orthorhombic Ca₂Au₃Ga (Pmm2) by PET-OMat-S (machine-learned potential) -> lowest optical phonon at the zone centre (negative if imaginary) 41.90 cm⁻¹
cubic inverse perovskite Ca₃GeO, under an applied pressure of 8 GPa by r2SCAN -> lowest optical phonon at the zone centre (negative if imaginary) 131.5 cm⁻¹
orthorhombic Sc₃SbSe₂ (Immm), under an applied pressure of 0.5 GPa by PET-OMat-S (machine-learned potential) -> lowest optical phonon at the zone centre (negative if imaginary) 66.46 cm⁻¹
Ga3AlPAs3 (R3m), -2.4% biaxial strain in the (11-20) plane by r2SCAN -> energy relative to the unstrained cell 13.88 meV/atom, mean in-plane stress, positive in tension -4.276 GPa
BeZn3S4 (P-4m2) by HSE06+BSE -> refractive index at 589 nm with excitons 2.526
monoclinic Cd₂ZnSe₃ (Cc) by PET-OMat-S+D3(BJ) (machine-learned potential) -> volume 26.5 Å³ per atom
tetragonal Hg₄SSeTe₂ (I-42m) by PET-MAD-S 1.6 (machine-learned potential) (remark: without LO-TO splitting) -> highest zone-center phonon 224 cm⁻¹
rhombohedral Na₂PbSnCl₆ (R3), under uniaxial strain of -3% in the [0001] direction by r2SCAN -> calculated smallest direct gap 3.961 eV
Sr2SiO4 (I4/mmm) by RPA@r2SCAN -> formation energy -3.13 eV per atom; vs experimental value: Sr2SiO4 (phase not stated): formation enthalpy -2304.5 kJ/mol, or -3.4121 eV/atom (298 K)
tetragonal AgBGeO₄ (I-4) by PBEsol -> lowest optical phonon at the zone centre (negative if imaginary) 93.20 cm⁻¹, mean electronic relative permittivity 3.869, mean lattice thermal conductivity at 300 K 4.109 W/(m K), lattice thermal conductivity along the c axis at 300 K 3.803 W/(m K), mean lattice thermal conductivity at 300 K with a single isotope of each element 4.137 W/(m K), long-wavelength refractive index (mean over directions) 1.967
PbGe5 (P-4m2) by PET-OMAD-S (machine-learned potential) (remark: without LO-TO splitting) -> highest zone-center phonon 265 cm⁻¹
monoclinic VNiSi (C2/m) by r2SCAN -> phonon-limited resistivity at 300 K 46.2 μΩ cm